Calculated properties

At the MACE-MPA-0 (machine-learned potential) level, the Al2Pd8Hf (010) surface (Immm) (10.3 Å film) shows a γ_surf of 1.78 J/m2.
At the PET-OMat-S+D3(BJ) (machine-learned potential) level, the Sn2CdBeAs4 (100) surface (I-4) (5.8 Å film) shows a γ_surf of 0.80 J/m2.
According to r2SCAN+SOC, the MoW2Ge2Si4 (110) surface (I4mm) (4.6 Å film) (remark: doubtful: it includes the strain energy of another functional's geometry) has a γ_surf of 2.07 J/m2.
According to r2SCAN, the TiHfSe4 (110) surface (Imma) (10.3 Å film) has a γ_surf of 0.44 J/m2.
According to r2SCAN+SOC, the NbTa2TiC4 (100) surface (I-4m2) (4.4 Å film) (remark: doubtful: it includes the strain energy of another functional's geometry) has a γ_surf of 1.87 J/m2.
According to PBEsol, the (100) surface of UOS (uranium oxysulfide) (P4/nmm) (3.7 Å film) has a γ_surf of 0.61 J/m2.
According to SevenNet-0 (machine-learned potential), the Zn3HgSTe3 (010) surface (Amm2) (8.5 Å film) has a γ_surf of 0.19 J/m2.
At the r2SCAN level, the (110) surface of TaNbCrRu (P4mm) (6.6 Å film) shows a γ_surf of 2.72 J/m2.
At the PET-OMat-S+D3(BJ) (machine-learned potential) level, the (11-20) surface of KYO2 (P63/mmc) (3.4 Å film) shows a γ_surf of 1.03 J/m2.
According to HSE06, the AuCsSe3 (001) surface (C2/c) (10.6 Å film) has a γ_surf of 0.07 J/m2.
At the PET-OMat-S (machine-learned potential) level, the WSiC2 (11-20) surface (R3m) (4.6 Å film) shows a γ_surf of 1.96 J/m2.
According to PBEsol, the CuAuPt2 (11-20) surface (P63/mmc) (5.5 Å film) has a γ_surf of 2.00 J/m2.
At the PBEsol level, the Y5AsSb4 (100) surface (I4/mmm) (8.6 Å film) shows a γ_surf of 1.16 J/m2.
At the vdW-DF3-opt1 level, the ZnRu2W (110) surface (P4/mmm) (8.6 Å film) (remark: doubtful: it includes the strain energy of another functional's geometry) shows a γ_surf of 2.62 J/m2.
According to r2SCAN, the SnRu5Ti4 (110) surface (P4/mmm) (6.5 Å film) has a γ_surf of 2.37 J/m2.
At the r2SCAN level, the AlGa4La5 (101) surface (P4/mmm) (10.9 Å film) shows a γ_surf of 1.12 J/m2.